Q: What does r²SCAN-D4//ωB97X-D3(BJ) give for the process e⁻ + CoH(CO)2 → CoH(CO)⁻ + CO (DEA, gas phase) (remark: not checked against measurements; the double hybrid and the other functionals disagree)?
A: The 0 K thermochemical limit for the reaction is -0.09 eV.

Q: What does LDA on r²SCAN+rVV10 geometries give for a proton bound to N at the 180° domain wall on (10-10) in wurtzite AlN (the zigzag inversion boundary IDB*, charge +1, one defect per 93 Å² of wall, wall moving held flat) (remark: not checked against measurements; the defect partly reverses its neighbours; uncorrected for its images' field, which can attract the wall)?
A: The activation energy for the domain wall to step through the defect (easier direction) is 2.325 eV, the migration barrier for the domain-wall step through the defect, harder direction is 3.028 eV, the largest overall uphill energy for the domain wall to get past the defect, easier of the two directions is 3.583 eV and the overall energy barrier for the domain wall to pass the defect, harder direction is 3.604 eV.

Q: What does HSE06 hybrid DFT give for Lu- and Ta-codoped o-ZrO2 (Pca2₁), Lu at 3.12% and Ta at 3.12% of the cation sublattice (zero stress, single Zr30LuTaO64 SQS, single domain, axis 1 ∥ long axis, axis 3 ∥ P (fluorite reference)) (remark: not checked against measurements)?
A: The d33 piezoelectric coefficient is -1.6 pm/V, the d31 piezoelectric coefficient is -4.8 pm/V, the d32 piezoelectric coefficient is -2.4 pm/V, the d15 piezoelectric coefficient is -4.1 pm/V, the d24 piezoelectric coefficient is 7.3 pm/V and the d33,f piezo coefficient of a clamped thin film (c-axis direction) is -3.62 pm/V.

Task: estimate the PBE0-D3(BJ)//ωB97X-D3(BJ) result for gaseous WO2Me⁻ (singlet, anion of: methyldioxotungsten).
Answer: electronic energy difference (triplet minus singlet) 0.23 eV

Task: estimate the DFT (PBEsol) result for a single Cu adatom at an A step (with a square microfacet) of Ir(111) (remark: the same calculation in r2SCAN+rVV10 missed its lab check on barriers).
Answer: terrace migration energy for hopping, upper terrace 0.166 eV, diffusion barrier for hopping along the lower step edge 0.678 eV, Ea for step descent by hopping (initial state at the upper step edge) 0.219 eV and Schwoebel barrier for hopping over the step edge (descent saddle less terrace saddle) 0.045 eV

Task: estimate the r²SCAN ΔSCF result for a v_{O}-Zr_{Hf} pair in monoclinic hafnium(IV) oxide (charge 0, on the O site with 4 Hf at 2.14 to 2.25 Å, atom: Zr with 6 O at 2.05 to 2.25 Å, part of the defect) (remark: such values missed their lab check, which had only other elements).
Answer: Zr 3d initial-state CLS vs. Zr_Hf (q = 0) -0.46 eV

Q: What does harmonic transition-state theory on r²SCAN+rVV10//rev-vdW-DF2 give for the surface step NH3* + F* → NH2* + HF* on the (110) face of molybdenum (remark: the same calculation in rev-vdW-DF2 missed its lab check on barriers)?
A: The common logarithm of the rate constant of the forward reaction in s⁻¹ per site, at 200 °C and unit coverages is 1.6, the common logarithm of the rate constant of the forward reaction in s⁻¹ per site, at 300 °C and unit coverages is 3.4, the common logarithm of the rate constant of the forward reaction in s⁻¹ per site, at 400 °C and unit coverages is 4.7 and the base-10 logarithm of the per-site reverse rate constant in s⁻¹ at 300 °C and unit coverages is 10.8.

Task: estimate the HSE06 hybrid DFT result for N-doped amorphous Ga-Zn-O (one N_O, Ga:Zn = 1:5) (O site with bonds to Ga (1.82, 1.84 Å) and Zn (1.98 Å) before defect formation, εF at the CBM, μ = ½E(N2) and ½E(O2)) (remark: a learned potential made the glass; not checked against measurements, and a related check on crystals missed; one site in one model).
Answer: ΔEf (charge +1) 7.09 eV and ΔEf (charge -1) 3.48 eV

Q: What does r2SCAN meta-GGA give for a freestanding 0.74 nm thick membrane with (10-10) surface orientation, made of vanadium disilicide [P6222, hexagonal] (11-layer slab, Si-terminated on both sides, outermost Si–Si interlayer spacing 0.64 Å before relaxation)?
A: The density of states at the Fermi level is 0.504 states/(eV atom).

Task: estimate the transition-state theory on rev-vdW-DF2//r²SCAN+rVV10 result for the reaction N-H* + MoCl5 → N-MoCl4* + HCl at a full inhibitor layer of dichlorodimethylsilane (bound by SiMe2Cl2 + H* → SiC2H6Cl* + HCl; 2.6 per nm²), less one molecule per cell, on amorphous Si3N4 with 4.3×10¹⁴ cm⁻² NH2 and 4.3×10¹⁴ cm⁻² NH (lateral cell area 1.16 nm², under 10 Pa of gas) (remark: not checked against measurements; its edge-sharing tetrahedra may be unusually reactive; one patch of a glass that a learned potential made; the slab has a lower form; with estimated vibrations).
Answer: base-10 logarithm of the per-site net rate in s⁻¹ at 250 °C, assuming no competing reactions -2.5, base-10 logarithm of the per-site net rate in s⁻¹ at 400 °C, assuming no competing reactions -2.4 and base-10 logarithm of the per-site net rate in s⁻¹ at 550 °C, assuming no competing reactions -2.3

Task: estimate the ωB97M-V/SMD//B3LYP-D4 result for the reaction of the F⁻ anion with the silicon nitride model compound SiF3-NHSiH3 to break the Si–N bond under aqueous conditions (3 additional explicit H₂O, etchant at 1 mol L⁻¹, associative reaction path) (remark: this method missed its lab check; ωB97M-V's Si-N barriers are far below those from measured etch rates).
Answer: gas-phase electronic component of the free-energy barrier at 25 °C 73.8 kJ/mol, continuum solvation contribution to the Gibbs energy of activation at 25 °C -27.0 kJ/mol, ZPE part of the Gibbs barrier (25 °C) -6.9 kJ/mol, thermal enthalpy contribution to ΔG‡ at 25 °C -7.1 kJ/mol and entropy term (-TΔS) of the free energy barrier at 25 °C 16.9 kJ/mol

Task: estimate the HSE06 hybrid DFT result for missing O atom with F added, near the boundary of amorphous HfO2 on amorphous InGa3Zn2O8 (0.2 angstroms inside the HfO2 (amorphous) from interface 1) (remark: one site in one model; includes a wider rearrangement of the stack; a lower structure may be missing; not checked against measurements).
Answer: Eb(F) at EF = EV of a-InGa3Zn2O8 (vs. free F atom, Eb > 0 means bound) 1.49 eV, fluorine binding energy (positive when bound, relative to the free atom) for a midgap Fermi level in amorphous InGa3Zn2O8 2.92 eV and detachment energy of fluorine as a free atom when the Fermi level lies at the conduction band edge of amorphous InGa3Zn2O8 4.35 eV

Task: estimate the ωB97M-V//r²SCAN+rVV10 result for the reaction SiH2(g) + CH3* → CH2(SiH3)* (insertion in a surface bond) at a surface Si atom at a step's edge on stepped 4H-SiC(000-1) surface with bilayer steps, H-terminated except at the reaction site (co-adsorbed H on an adjacent Si, slab supercell with 2.62 nm² surface area per side) (remark: not checked against measurements; a structure isn't fully relaxed).
Answer: adsorption energy of the reactant before it reacts (negative values mean binding) -0.43 eV and reaction energy from separated reactants to product -2.42 eV

Task: estimate the PW6B95-D3(BJ)//ωB97X-D3(BJ) result for the gas-phase ligand exchange Co(acac)2 + BH3 → CoH(acac) + BH2OC(CH3)(CHC(CH3)(O)) (acac: acetylacetonate) (remark: not checked against measurements).
Answer: transition-state enthalpy at 298 K (relative to the separated reactants, quartet path, step 2 of 2) 14.2 kJ/mol

Task: estimate the PBEsol ΔSCF on r²SCAN geometries result for an O atom (bonded to 1 Al at 1.87 Å, 2 Hf at 2.06 to 2.15 Å and 1 W at 2.59 Å; bonded to the added Al; 1.7 Å into the monoclinic HfO2(010) from the electrode's outer plane) at Al on W's site (in the electrode's outer plane) in a stack of monoclinic HfO2(010) between W(110) electrodes with 5.6 more O per nm² (remark: atoms' shifts narrowly missed their lab check; one small model of the interface).
Answer: O 1s chemical shift relative to the same atom in the absence of the defect -0.05 eV, initial-state component of the O 1s CLS vs. the same atom in the defect-free cell -0.09 eV and final-state term of ΔEB(O 1s) relative to the same atom in the defect-free model 0.04 eV

Task: estimate the r2SCAN meta-GGA result for Si substituting for Ti at the metastable form of the coincidence interface of C54 TiSi2(001) with N-terminated TiN(111) (antisite density one per 1.38 nm², 7:19 coincidence cell, 4.2° rotation, TiN strained by -3.1% and -3.6%, cell setting with a shortest and c longest) (remark: this method missed its lab check; an idealized interface, with no sites tried inside the TiN; the clean interface may be only metastable; the fracture surfaces are metastable; the host has moments that may be an artifact; the conductor would break within itself first).
Answer: per-antisite change in the ideal work of separation (Rice–Wang), TiN fracture surface, negative if embrittling -4.31 eV and areal change in work of separation, antisite atom on the TiN fracture surface -0.50 J/m2